DFT results

* MgSm3Y2 (space group P4/mmm): SevenNet-l3i5 (machine-learned potential) bulk modulus 41 GPa